DFT results

With GGA-PBEsol, we obtain for Cl at the asymmetric 52.2° grain boundary (3 -4 0)/(2 -11 10) (Σ75) in fcc Cu (lowest arrangement found, 2.09 solute atoms per nm²) (remark: not checked against measurements; the solute changed the boundary's structure) a segregation energy from its most stable site in bulk Cu, mean per solute atom (negative if bound) of -1.49 eV.